{"formula": "luberoite (Pt₅Se₄)", "xc": "r²SCAN", "shortest Pt–X distance (X in the first shell) [Å]": 2.447, "maximum first-shell bond length around platinum [Å]": 2.733}
{"formula": "MnVP2", "sg": "Pmn21", "case": "-1% uniaxial strain along [100]", "xc": "RPBE", "density of states N(E) averaged over approximately EF ± 0.2 eV [states/eV per atom]": 0.756}